compound, space group, theory, nearest neighbours (Pt–Pt) [Å], nearest neighbours (Pt–Te) [Å], nearest neighbours (La–Pt) [Å]
LaPtTe, C2/m, r²SCAN+rVV10, 2.65, 2.71, 3.13